{"formula": "N substituting for O in a TiN(111)/monoclinic HfO2(001)/TiN(111) stack", "case": "1.1 Å from the electrode's outer plane at interface 1, at a site bonded to 2 Hf + 1 Ti, 6.3×10¹³ per cm²", "xc": "DFT (r2SCAN)", "remark": "one site in one model; the defect moves or rebonds away from this site; only its sign was checked against measurements", "change in the barrier to electrons at the gate electrode (positive when the effective work function goes up) [eV]": -0.02}
{"formula": "N replacing O in the TiN(001) / a-ZrO2 / TiN(001) stack", "case": "2.1 Å from the electrode's outer plane at interface 1, at a site bonded to 1 Ti + 3 Zr, 8.6×10¹³ per cm²", "xc": "DFT (PBEsol)", "remark": "one site in one model; includes another atom's leaving its site; includes a wider rearrangement of the stack; another form of the defect shifts it differently; the oxide holds a little charge at the Fermi level; only its sign was checked against measurements", "change in the barrier to electrons at the gate electrode (positive when the effective work function goes up) [eV]": -0.12}